Computed values

We ran PBE+D3(BJ) on neutral Hf on the Zr site in ZrHf₂Se₆ (P3̄m1, trigonal) (36-atom cell) and found that its calculated HOMO-LUMO gap is 0.157 eV.
We ran r²SCAN on the (001) surface of Pd (Fd3̄m, cubic) (6.6 Å film) and found that its work function φ is 4.89 eV. Measurements on Pd (Fm-3m) find a work function of 5.12 eV (given as minus the chemical potential of the bulk metal).
When the (112̄0) surface of Hg₅SSe₂Te₂ (R3m, rhombohedral) (4.4 Å film) is calculated with PBE, the calculated minimum direct band gap is 1.444 eV.
We ran PBE0@PBE on neutral Al on the In site (next to 4 P) in Al₃In₃P₄As₂ (Cm, monoclinic) (36-atom cell) and found that its calculated largest Eg near the Fermi energy is 3.007 eV and its calculated HOMO-LUMO gap is 3.007 eV.
When Sn₂K₂CTe (P3m1, trigonal) is calculated with PBEsol, the formation enthalpy is 0.25 eV atom⁻¹.
We ran PBE on a Fe-on-Co substitution in NiCo₂Si₆ (P3̄m1, trigonal) (25% Fe) and found that its near-Fermi-level density of states (DOS, window half-width ≈ 0.4 eV) is 0.309 states/eV per atom.
When Al₆As₄SbP (Cm, monoclinic) is calculated with PBE+D3(BJ) (remark: doubtful: it includes the strain energy of another functional's geometry), the energy of mixing ΔE_mix (reference states: Al₃As₂Sb and Al₃As₂P, both in space group Imm2) is 8.975 meV per atom.
When TiZrSrBaO₆ (I4̄, tetragonal) is calculated with PBE, the mean atomic volume is 13.8 Å³/atom.
We ran PBEsol on the (101̄0) surface of Ti₂CN (R3̄m, rhombohedral) (5.2 Å film) and found that its near-Fermi-level density of states (DOS, window half-width ≈ 0.2 eV) is 0.653 states/eV per atom.
When a (001) film of KI (about 10 Å thick, with Na for the outermost K) is calculated with r2SCAN+D4, the EA is 2.15 eV.
We ran r²SCAN on the (100) surface of MoW₂Ge₂Si₄ (Fmm2, orthorhombic) (6.9 Å film) and found that its average nearest-neighbor distance is 2.541 Å, its separation of the film's two opposite outermost atomic planes is 4.964 Å and its minimum interatomic distance is 2.498 Å.
We ran HSE06@PBE on the (100) surface of GeSiO₄ (Cmmm, orthorhombic) (6.1 Å film) and found that its calculated energy band gap is 5.24 eV.
We ran PET-OMat-S (machine-learned potential) on cubic BaSnO3 (Pm-3m) and found that its B0 is 133 GPa. Experiment gives it a bulk modulus of 145.87 GPa (cubic, ceramic, 298 K, about 95% dense, derived from measured E and G).
When the (100) surface of TaTiSi₂ (Immm, orthorhombic) (8.9 Å film) is calculated with PBE, the average nearest-neighbor distance is 2.565 Å, the separation of the film's two opposite outermost atomic planes is 7.227 Å and the minimum interatomic distance is 2.527 Å.
We ran PET-OMat-S (machine-learned potential) on a neutral vacant Pt site (10-fold site) in Pt₂Ge (P31m, trigonal) (27-atom cell, Ge-rich) and found that its defect formation enthalpy ΔHf is -0.18 eV.
When V₂TiHfO₈ (Pm, monoclinic) is calculated with PET-OMat-S (machine-learned potential), the VRH shear modulus G is 23.89 GPa, the Hill-averaged Young's modulus is 65.06 GPa and the VRH Poisson's ratio is 0.361.
When the (11-20) surface of SnGe4SeTe4 (R3m) (8.4 Å film) is calculated with TPSS, the IP is 4.60 eV.
We ran PBEsol on the (100) surface of Ta₂Se (P4/nmm, tetragonal) (6.7 Å film) and found that its surface formation energy is 2.14 J/m².
When Hf₈C₅ (R3̄m, rhombohedral) is calculated with SevenNet-l3i5 (machine-learned potential), the mean atomic volume is 15.5 Å³/atom.
When WMoHO₅ (Imm2, orthorhombic) (far pair) is calculated with PBE+rVV10L+U (remark: doubtful), the largest on-site spin moment is 0.236 μB.
We ran r²SCAN on a N-on-O substitution (6-fold site) in TiZrSr₂O₆ (I4/m, tetragonal) (4.17% N) and found that its total magnetization of the cell is 1.001 μB and its largest on-site spin moment is 0.494 μB.
When an Ag-on-Cd substitution in zinc-blende CdO (1 in 16) is calculated with PET-OMat-S (machine-learned potential), the substitutional energy is 2.84 eV.
We ran PBE on the (112̄0) surface of Hg₂CdS₃ (P3m1, trigonal) (8.3 Å film) and found that its IP is 5.65 eV.
We ran PBE on the (112̄0) surface of B₂NP (R3m, rhombohedral) (8.7 Å film) (remark: doubtful: it includes the strain energy of another functional's geometry) and found that its surface formation energy is 0.44 J/m².
We ran PBE0@PBE on a free-standing 2D crystal of PtZrSe₄ and found that its EA is 4.12 eV.
We ran r²SCAN on Cd substituting for Al (site 1 of 4) in GaAl7N8 (Cmmm) (1 in 14) (remark: doubtful: it includes the strain energy of another functional's geometry) and found that its substitutional energy is 7.18 eV.
When Cd₂MgTe₃ (Cm, monoclinic) is calculated with PET-OMat-S (machine-learned potential), the mean atomic volume is 35.7 Å³/atom.
When a free-standing 2D crystal of WSeTe (P6₃mc, hexagonal) (1 layer) is calculated with PET-OMAD-S+D3(BJ) (machine-learned potential), the formation enthalpy is -0.08 eV atom⁻¹.
We ran PBE on the (112̄0) surface of NbTaN₂ (P6̄m2, hexagonal) (7.4 Å film) and found that its work function φ is 4.02 eV.
We ran MACE-MPA-0+D3(BJ) (machine-learned potential) on a neutral vacant O site (site 4 of 5) in NbTaK₂O₆ (Amm2, orthorhombic) (30-atom cell, from the pure elements) and found that its defect formation enthalpy ΔHf is 5.06 eV.
We ran LDA on the (112̄0) surface of AlGaN₂ (P3m1, trigonal) (4.8 Å film) and found that its IP is 5.67 eV.
We ran PBEsol on Bi₂Ba₂O₂Se₃ (C2/m, monoclinic) and found that its electron effective mass m* is 0.33 m0.